Compound	Symmetry	Case	Functional	Remark	Surface energy σ [J m⁻²]
La4Ir9Si2	P-3m1	(01-12) surface	r2SCAN+rVV10	-	2.05
Ti8Ge16O47Se(100) surface	P1, triclinic	-	DFT-r2SCAN	-	0.60
Ga2Pd2Ca(103) surface	P4/nmm, tetragonal	-	DFT-r2SCAN	-	1.03
VIrO4(010) surface	Cmmm, orthorhombic	-	DFT-r2SCAN	-	0.98
SrHfB2O6(10-14) surface	R-3, rhombohedral	-	DFT-r2SCAN	-	0.89
W5Si6(105) surface	I4/mmm, tetragonal	-	DFT-r2SCAN	-	2.64
Ti4Au4N3	P4/mmm	(001) surface	DFT-r2SCAN	-	0.53
BaPdGe	P213	(201) surface	DFT-r2SCAN	-	0.91
Ba7Sr6Hg(O2)14	P-1	(032) surface	DFT-r2SCAN	-	0.33
CdCu2GeTeS3(001) surface	Cm, monoclinic	-	DFT-r2SCAN	-	0.32
HgBe3I6	R-3	(4-3-11) surface	r2SCAN+rVV10	-	0.21
Li11Nb3WO15(O2)	Cm	(110) surface	DFT-r2SCAN	-	0.78
InCu6O8(111) surface	Fm-3m, cubic	-	DFT-r2SCAN	-	0.83
Li5SbTe	P4/mmm	(100) surface	r2SCAN+rVV10	-	0.56
indium(I) tetrafluoroborate(011) surface	Pnma, orthorhombic	-	r2SCAN+rVV10	-	0.20
TiHf2O6(110) surface	Pbca, orthorhombic	-	DFT-r2SCAN	-	1.58
Ti5O(110) surface	C2/c, monoclinic	-	DFT-r2SCAN	-	2.26
Ti6Co8Be15	Fm-3m	(210) surface	DFT-r2SCAN	-	2.60
SnK4Se4(001) surface	Pnma, orthorhombic	-	DFT-r2SCAN	perhaps lowered by a distortion	0.25
Sn6PtRu2(01-12) surface	P-3m1, trigonal	-	DFT-r2SCAN	-	0.87
Ca4Ba3H12Br2(10-10) surface	P-6, hexagonal	-	DFT-r2SCAN	-	0.40
IrAc2N3(112) surface	Immm, orthorhombic	-	r2SCAN+rVV10	-	1.36
Ti2W3N5	Cm	(11-3) surface	DFT-r2SCAN	-	2.60
Zr7Hf2Mg3Li12N18(11-1) surface	C2/m, monoclinic	-	DFT-r2SCAN	-	2.03
CsSnI3	P4/mbm	(210) surface	r2SCAN+rVV10	-	0.19
SnTi4C3(10-10) surface	P63/mmc, hexagonal	-	DFT-r2SCAN	-	1.98
AlTaO4	C2/m	(001) surface	DFT-r2SCAN	-	0.94
OsRu2Zr3B3(20-1) surface	P2/m, monoclinic	-	DFT-r2SCAN	-	2.86
YbCl2	P-3m1	(01-13) surface	r2SCAN+rVV10	perhaps lowered by a distortion	0.29
molybdenum(VI) oxide(10-10) surface	P-62m, hexagonal	-	DFT-r2SCAN	-	0.35
AlIn2BAs4(110) surface	I-4, tetragonal	-	DFT-r2SCAN	-	0.70
SnHfO3(100) surface	P21/c, monoclinic	-	DFT-r2SCAN	-	0.11